DFT results

Calculations on the reaction Ru(chd)(CO)3* → Ru(CO)3* + chd* on Ru(0001) precovered with 3.8 CO per nm² (1.59 nm² cell, chd: 1,3-cyclohexadiene) with rev-vdW-DF2 (remark: this method missed its lab check on clean surfaces' barriers; only an estimate, as no saddle converged; the clean surface's value is doubtful) yield a ΔEa,app (covered − clean), with gas-phase reference states of 0.05 eV. With optB88-vdW//rev-vdW-DF2, we obtain for the reaction Rh(C2H4)2(Cp)* + H* → Rh(C2H4)2* + CpH* on Rh(211) precovered with 11.2 H per nm² (surface cell area 1.78 nm²) (remark: the same calculation in rev-vdW-DF2 missed its lab check on clean surfaces' barriers; only an estimate, as no saddle converged; the clean surface's cell may differ in width; the clean surface's value is doubtful; it binds differently on the clean surface) a ΔEa,app (covered − clean), with gas-phase reference states of 0.85 eV. With r2SCAN+rVV10//rev-vdW-DF2, we obtain for the reaction HCOOH* → HCOO* + H* on Ir(111) precovered with 1.9 acac per nm² (1.61 nm² cell, acac: acetylacetonate) (remark: the same calculation in rev-vdW-DF2 missed its lab check on clean surfaces' barriers; the clean surface's cell may differ in width) a ΔEa,app (covered − clean), with gas-phase reference states of 0.01 eV.